Computed values

crystal, space group, case, functional, phonon frequency below which 50% of the heat is carried for a grain size of 100 nm [cm^-1], phonon frequency below which 90% of the heat is carried for a grain size of 100 nm [cm^-1]
CsHoSiS4, P212121, at 300 K, r2SCAN+rVV10, 44, 149
defect chalcopyrite ZnGa2Te4, -, absolute temperature 300 K, r2SCAN+rVV10, 41, 75
SrCaMgSbP, #36, absolute temperature 600 K, r2SCAN+rVV10, 51, 163
GdBi2O4Br, #123, absolute temperature 300 K, r2SCAN meta-GGA, 68, 311
Sr2SnO(PO4)2, C2/c, at 300 K, r2SCAN meta-GGA, 81, 320
EuCdB5O10, #14, absolute temperature 300 K, r2SCAN meta-GGA, 61, 300
Ba3P4, #43, absolute temperature 300 K, r2SCAN+rVV10, 38, 91
SrLu2O4, #227, absolute temperature 600 K, r2SCAN meta-GGA, 58, 163
hexagonal elpasolite Cs2NaAlF6, #166, absolute temperature 300 K, r2SCAN meta-GGA, 38, 118
ScPSe2S2, #2, absolute temperature 600 K, r2SCAN+rVV10, 38, 105
10H-SiC, P3m1, at 600 K, r2SCAN meta-GGA, 292, 479
MnSnO4, #119, absolute temperature 300 K, r2SCAN+U, 106, 268
AuRhSnS3, #63, absolute temperature 300 K, r2SCAN meta-GGA, 98, 211
LaMoO4, #63, absolute temperature 300 K, r2SCAN+U, 77, 437
YMgScS4, Imma, at 300 K, r2SCAN meta-GGA, 69, 225
WMoSe3S, #156, absolute temperature 300 K, r2SCAN+rVV10, 92, 139
Cd2SnAs4, #62, absolute temperature 300 K, r2SCAN+rVV10, 32, 79
Sr2(SeO4)F2, #15, absolute temperature 300 K, r2SCAN meta-GGA, 67, 294
AlSiS3, P-31m, at 600 K, r2SCAN+rVV10, 93, 192
Ba4OI6, #186, absolute temperature 300 K, r2SCAN+rVV10, 24, 88
Sr3Ge2B6O16, #2, absolute temperature 600 K, r2SCAN meta-GGA, 68, 298
Li2CuW2O8, #2, absolute temperature 300 K, r2SCAN meta-GGA, 69, 292
Li2CeN2, #164, absolute temperature 300 K, r2SCAN meta-GGA, 98, 186
ZnSiP, #8, absolute temperature 600 K, r2SCAN+rVV10, 131, 258